When Sc6SeO12 [R-3, #148] is calculated with r2SCAN, the elastic constant (C11) is 291 GPa, the elastic constant (C12) is 146 GPa, the elastic constant (C13) is 122 GPa, the elastic constant (C33) is 295 GPa, the elastic constant (C44) is 108 GPa and the elastic constant (C14) is -13.3 GPa.
We ran r2SCAN shifted to the HSE06 gap on LiMoO2(AsO4) [Pna21, #33] and found that its refractive index at long wavelengths is 2.02, its electronic permittivity is 4.09, its refractive index at 589 nm is 2.08, its birefringence at long wavelengths is 0.147, its birefringence at 589 nm is 0.161 and its Abbe number is 26.